Simulation summary

1. Hf4AuSiC2 (P-6m2): r²SCAN+SOC E_f -0.9 eV/atom